Relaxed structures from a DFT study of these cases:
- bulk polar (Pca21) HfO2; stress-free
- bulk rock-salt TiN; stress-free
- a shorted capacitor of polar (Pca21) HfO2 (001) between Ti-ended TiN(111) electrodes; 8 cation planes thick, rock-salt TiN strained to fit the film, abrupt single-domain model

They can include metastable forms, forms that only their symmetry keeps from distorting, and reference structures, such as a clean host or a free molecule. Many lattices were held, and may come from another functional. Learned potentials proposed many of the starting structures, and made any amorphous part.

A periodic stack of film and electrode (3 H, 48 Hf, 30 N, 99 O and 40 Ti atoms), relaxed in r2SCAN+rVV10 with its third lattice vector free:
220
Lattice="5.2214 0 0 0 15.0354 0 -2.1987 4.506 30.1494" pbc="T T T"
Hf 5.207 5.06 0.045
Hf 2.597 7.725 0.027
O 3.452 1.047 0.683
O 3.471 11.031 0.709
O 0.855 11.69 0.689
O 0.819 1.708 0.793
O 3.478 6.086 0.765
O 0.873 6.669 0.78
O 4.096 3.69 1.131
O 1.489 9.088 1.112
O 4.092 13.677 1.067
O 1.471 14.119 1.053
O 1.511 4.045 1.202
O 4.115 8.686 1.226
Hf 0.244 12.724 2.412
Hf 2.843 15.082 2.414
Hf 0.246 2.71 2.49
Hf 2.863 5.045 2.48
Hf 0.255 7.708 2.498
Hf 2.874 10.057 2.474
O 4.576 1.02 3.176
O 1.984 1.704 3.208
O 4.621 6.022 3.204
O 2.018 6.745 3.201
O 4.601 11.058 3.183
O 1.987 11.75 3.156
O 3.901 3.675 3.711
O 1.3 4.08 3.73
O 3.915 8.696 3.734
O 1.303 9.102 3.697
O 3.889 13.705 3.659
O 1.278 14.096 3.657
Hf 2.515 2.702 4.993
Hf -0.091 5.039 5.002
Hf 2.524 7.725 4.999
Hf -0.091 10.063 4.988
Hf 2.514 12.741 4.954
Hf -0.102 15.064 4.957
O 3.384 1.007 5.691
O 0.758 1.725 5.677
O 3.374 6.019 5.684
O 0.761 6.753 5.675
O 3.374 11.044 5.668
O 0.774 11.763 5.678
O 4.07 3.666 6.239
O 1.459 4.074 6.245
O 4.074 8.696 6.242
O 1.461 9.103 6.231
O 4.074 13.692 6.221
O 1.464 14.11 6.222
Hf 0.244 2.696 7.502
Hf 2.858 5.036 7.5
Hf 0.247 7.727 7.497
Hf 2.857 10.069 7.496
Hf 0.258 12.746 7.496
Hf 2.867 15.056 7.499
O 2.007 1.728 8.178
O 4.62 6.011 8.17
O 2.009 6.755 8.168
O 4.619 11.038 8.173
O 1.998 11.767 8.209
O 4.609 16.032 8.211
O 3.917 3.664 8.748
O 3.917 8.694 8.746
O 1.308 9.1 8.744
O 1.307 4.073 8.752
O 3.921 13.688 8.775
O 1.309 14.11 8.778
Hf 2.518 2.699 10.007
Hf -0.095 5.034 9.998
Hf 2.517 7.728 9.995
Hf -0.088 10.065 10.001
Hf 2.507 12.754 10.046
Hf -0.105 15.045 10.045
O 0.752 1.737 10.672
O 3.359 6.006 10.658
O 0.748 6.759 10.654
O 3.371 11.031 10.677
O 0.761 11.762 10.742
O 3.368 16.033 10.737
O 4.06 3.667 11.25
O 4.07 8.692 11.25
O 1.454 4.074 11.261
O 1.453 9.096 11.251
O 4.062 13.68 11.324
O 1.451 14.116 11.332
Hf 0.234 2.695 12.494
Hf 2.859 5.051 12.494
Hf 0.247 7.71 12.492
Hf 2.854 10.064 12.49
Hf 0.269 12.731 12.592
Hf 2.882 15.069 12.59
O -0.59 5.986 13.131
O 2.02 6.776 13.123
O -0.627 11.016 13.231
O 2.047 11.78 13.221
O -0.555 16.003 13.21
O 1.989 16.794 13.203
O 3.912 3.659 13.762
O 1.283 4.093 13.78
O 3.904 8.674 13.757
O 1.307 9.103 13.768
O 3.964 13.656 13.867
O 1.36 14.133 13.891
Hf 2.455 2.813 15.016
Hf -0.144 5.037 15.021
Hf 2.476 7.726 15.012
Hf -0.126 9.952 15.023
Hf 2.491 12.748 15.118
Hf -0.124 15.03 15.123
O 3.426 16.141 15.528
O 3.303 5.976 15.578
O 0.694 6.783 15.579
O 0.806 11.68 15.554
O 0.97 16.556 15.977
O 3.59 11.222 16.065
O 3.958 3.672 16.295
O 3.937 8.697 16.277
O 1.377 9.092 16.324
O 1.321 4.03 16.353
O 3.858 13.838 16.411
O 1.265 13.934 16.473
Hf -0.106 12.404 17.337
Hf 2.529 15.417 17.283
Hf 2.808 5.085 17.545
Hf 0.215 7.679 17.524
Hf 0.069 2.769 17.673
Hf 2.809 9.946 17.697
O 1.139 5.987 18.122
O 3.766 6.725 18.122
O -0.933 16.154 18.074
O 1.191 11.102 18.186
O 1.689 16.803 18.52
H 3.636 3.599 18.57
H 1.856 8.367 18.583
O 3.715 11.595 18.688
O -0.668 9.06 18.837
O 0.284 13.399 19.074
O 2.799 14.473 19.084
H 0.357 4.014 19.269
Ti 1.202 5.675 20.118
Ti -1.422 7.208 20.093
Ti -1.389 16.221 20.081
Ti 1.124 8.76 20.21
Ti 1.205 11.713 20.182
Ti -1.42 13.159 20.232
Ti -1.396 4.126 20.272
Ti -1.423 10.213 20.319
Ti 1.202 14.687 20.289
Ti 1.22 17.703 20.309
N -0.546 5.699 21.272
N 2.052 7.2 21.263
N -0.594 14.73 21.348
N 2.064 4.198 21.387
N -0.565 8.669 21.413
N 2.068 10.201 21.387
N -0.505 11.721 21.368
N 2.033 13.206 21.376
N 2.107 16.188 21.361
N -0.524 17.698 21.418
Ti 2.934 5.698 22.517
Ti 0.328 7.175 22.517
Ti 2.91 8.686 22.533
Ti 0.34 10.234 22.542
Ti 2.957 17.693 22.549
Ti 0.335 4.2 22.561
Ti 2.925 11.73 22.576
Ti 0.329 13.217 22.562
Ti 2.943 14.728 22.555
Ti 0.301 16.223 22.593
N -1.41 4.186 23.786
N 1.193 5.682 23.776
N -1.43 7.176 23.764
N 1.185 8.675 23.775
N -1.418 10.201 23.769
N 1.203 11.716 23.793
N -1.417 13.223 23.804
N 1.189 14.726 23.824
N -1.411 16.217 23.821
N 1.205 17.717 23.8
Ti 2.065 4.193 25.039
Ti -0.537 5.684 25.037
Ti 2.063 7.177 25.013
Ti -0.57 8.682 24.998
Ti 2.063 10.182 25.015
Ti -0.55 11.716 25.039
Ti 2.077 13.224 25.043
Ti -0.553 14.713 25.072
Ti 2.082 16.214 25.079
Ti -0.544 17.723 25.069
N 2.92 5.681 26.218
N 0.287 7.178 26.227
N 2.905 8.685 26.19
N 0.346 10.196 26.168
N 2.96 11.703 26.191
N 0.353 4.167 26.252
N 0.314 13.218 26.263
N 2.926 14.722 26.268
N 0.311 16.214 26.27
N 2.97 17.73 26.283
Ti -1.369 4.233 27.349
Ti 1.166 8.682 27.297
Ti -1.39 10.202 27.262
Ti 1.241 11.696 27.284
Ti 1.147 5.67 27.373
Ti -1.533 7.188 27.354
Ti -1.465 13.205 27.393
Ti 1.21 14.719 27.417
Ti -1.408 16.219 27.417
Ti 1.24 17.698 27.356
O 2.134 10.163 28.466
O -0.478 11.621 28.458
O -0.562 5.8 28.604
O 1.882 7.261 28.642
O -0.718 8.662 28.724
O 1.889 13.12 28.755
Hf 2.955 4.585 30.115
Hf 0.273 7.146 30.056
Hf 2.938 14.587 30.105
Hf 0.351 17.152 30.102

A periodic stack of film and electrode (3 H, 48 Hf, 30 N, 99 O and 40 Ti atoms), relaxed in r2SCAN+rVV10 with its third lattice vector free:
220
Lattice="5.2214 0 0 0 15.0354 0 -1.8561 -1.4934 30.1327" pbc="T T T"
Hf 5.097 9.746 0.011
Hf 2.488 7.511 0.075
O 0.842 1.382 0.672
O 3.412 5.832 0.706
O 0.75 11.413 0.73
O 3.427 0.804 0.789
O 0.782 6.523 0.762
O 3.382 10.815 0.762
O 1.485 3.821 1.021
O 4.099 3.439 1.124
O 4.057 13.464 1.148
O 1.445 13.796 1.096
O 4.021 8.449 1.249
O 1.424 8.868 1.27
Hf 0.209 2.407 2.412
Hf 2.823 4.787 2.433
Hf 0.218 7.463 2.542
Hf 0.189 12.465 2.453
Hf 2.805 14.783 2.464
Hf 2.816 9.815 2.553
O 4.554 0.762 3.191
O 1.947 1.454 3.163
O 4.55 5.764 3.182
O 1.961 6.469 3.203
O 4.571 10.781 3.218
O 1.945 11.51 3.191
O 1.239 3.809 3.643
O 3.854 3.412 3.681
O 3.855 13.434 3.706
O 1.238 13.846 3.689
O 3.874 8.422 3.764
O 1.269 8.833 3.775
Hf -0.143 -0.225 4.985
Hf 2.47 2.445 4.962
Hf -0.14 4.763 4.971
Hf 2.476 7.45 5.03
Hf -0.139 9.793 5.034
Hf 2.467 12.48 4.998
O 3.324 0.75 5.671
O 0.723 1.474 5.677
O 3.343 5.746 5.693
O 0.712 6.474 5.682
O 3.314 10.764 5.684
O 0.717 11.503 5.69
O 4.027 3.4 6.234
O 1.419 3.821 6.22
O 4.021 13.436 6.234
O 1.411 13.853 6.231
O 4.021 8.416 6.272
O 1.409 8.821 6.274
Hf 2.808 -0.22 7.502
Hf 0.211 2.454 7.505
Hf 2.82 4.767 7.511
Hf 0.199 7.446 7.526
Hf 2.808 9.787 7.524
Hf 0.197 12.479 7.506
O 4.574 0.745 8.171
O 1.957 1.484 8.2
O 4.563 5.742 8.214
O 1.966 6.481 8.186
O 4.571 10.76 8.182
O 1.958 11.506 8.178
O 1.258 13.852 8.747
O 3.874 3.4 8.78
O 1.262 3.826 8.777
O 3.869 8.414 8.775
O 1.258 8.825 8.777
O 3.867 13.439 8.75
Hf -0.142 -0.223 10.009
Hf 2.461 2.467 10.049
Hf 2.465 7.454 10.032
Hf -0.15 9.783 10.023
Hf 2.466 12.475 10.006
Hf -0.152 4.763 10.054
O 3.312 0.734 10.669
O 0.704 1.485 10.721
O 3.316 5.748 10.74
O 0.698 6.496 10.682
O 3.307 10.755 10.683
O 0.696 11.511 10.661
O 4.011 3.397 11.322
O 1.403 3.835 11.326
O 4.002 8.418 11.28
O 1.399 8.833 11.291
O 4.014 13.436 11.261
O 1.398 13.845 11.252
Hf 2.797 -0.232 12.496
Hf 0.186 7.455 12.52
Hf 2.812 9.791 12.535
Hf 0.193 12.452 12.499
Hf 0.222 2.448 12.581
Hf 2.829 4.792 12.599
O 1.965 11.52 13.139
O -0.665 0.713 13.2
O 2.007 1.5 13.189
O -0.601 5.722 13.208
O 1.937 6.519 13.219
O -0.636 10.732 13.157
O 3.866 8.397 13.802
O 1.231 8.84 13.821
O 3.845 13.411 13.782
O 1.253 13.835 13.766
O 3.925 3.373 13.85
O 1.306 3.848 13.87
Hf -0.191 -0.337 15.003
Hf 2.426 12.431 15.026
Hf 2.462 2.466 15.094
Hf -0.176 4.757 15.118
Hf 2.402 7.561 15.054
Hf -0.209 9.784 15.075
O 0.797 1.359 15.524
O 3.329 5.808 15.484
O 3.237 10.696 15.575
O 0.665 11.51 15.643
O 3.575 0.945 15.982
O 0.941 6.265 16.055
O 3.899 8.386 16.348
O 3.891 13.446 16.342
O 1.314 13.852 16.305
O 3.844 3.531 16.383
O 1.224 3.646 16.412
O 1.237 8.815 16.402
Hf -0.104 2.115 17.271
Hf 2.454 5.083 17.301
Hf 0.176 12.485 17.537
Hf 2.679 -0.326 17.64
Hf 0.042 7.489 17.692
Hf 2.778 9.686 17.657
O -1.026 5.829 17.951
O 1.542 1.26 18.099
O 4.069 11.145 18.106
O 1.478 11.155 18.442
O -1.1 0.958 18.614
O 2.892 3.871 18.91
Ti -1.212 5.566 19.943
Ti 1.305 0.97 20.074
Ti 3.931 2.525 20.113
Ti 1.336 10.008 20.138
Ti 3.924 11.535 20.052
Ti 1.39 13.02 20.091
Ti -1.231 -0.513 20.154
Ti 1.369 4.009 20.157
Ti 1.371 7.041 20.196
Ti 3.939 8.508 20.197
N 2.187 2.494 21.217
N -0.43 4.026 21.228
N -0.402 10.025 21.217
N 2.235 11.497 21.242
N -0.38 13.006 21.244
N 2.23 -0.49 21.257
N -0.374 1.028 21.252
N 2.232 5.506 21.252
N -0.376 7.004 21.302
N 2.217 8.535 21.299
Ti 0.477 -0.512 22.41
Ti 3.082 1.036 22.427
Ti 3.076 4.024 22.444
Ti 0.476 11.527 22.418
Ti 3.083 13.033 22.422
Ti 0.494 2.497 22.452
Ti 0.442 5.53 22.48
Ti 3.103 6.997 22.474
Ti 0.486 8.514 22.484
Ti 3.104 10.015 22.464
N -1.258 -0.505 23.648
N 1.344 1.01 23.662
N -1.269 2.517 23.675
N 1.341 4.022 23.709
N -1.27 5.513 23.717
N 1.349 7.001 23.717
N -1.252 8.504 23.716
N 1.35 10.022 23.69
N -1.261 11.538 23.661
N 1.345 13.026 23.663
Ti 2.215 -0.49 24.893
Ti -0.417 0.986 24.897
Ti 2.224 2.521 24.938
Ti -0.416 4.011 24.95
Ti -0.39 10.064 24.912
Ti 2.233 11.53 24.906
Ti -0.392 13.018 24.913
Ti 2.235 5.512 24.987
Ti -0.395 7.015 24.975
Ti 2.23 8.514 24.974
N 3.107 0.981 26.039
N 0.476 -0.503 26.079
N 0.483 2.507 26.129
N 3.137 10.033 26.077
N 0.459 11.554 26.095
N 3.063 13.041 26.103
N 3.07 3.991 26.171
N 0.444 5.522 26.179
N 3.09 7.014 26.202
N 0.541 8.517 26.154
Ti -1.28 -0.492 27.193
Ti 1.416 0.978 27.159
Ti -1.267 2.426 27.199
Ti -1.207 8.566 27.205
Ti 1.414 10.111 27.185
Ti -1.297 11.536 27.24
Ti 1.306 13.044 27.236
Ti 1.331 4.021 27.357
Ti -1.361 5.45 27.357
Ti 1.383 6.999 27.413
O -0.31 0.949 28.375
H 0.914 5.502 28.4
O 2.346 8.774 28.39
O -0.265 10.131 28.413
O 2.253 -0.511 28.484
O -0.502 3.761 28.531
O -0.532 13.028 28.535
O 2.154 2.307 28.599
H 2.621 4.729 28.626
O 2.107 11.668 28.647
O -0.561 7.235 28.763
H 2.162 6.681 29.082
Hf 3.258 3.422 30.03
Hf 3.199 13.345 30.013
Hf 0.74 0.917 30.102
Hf 0.634 10.896 30.102
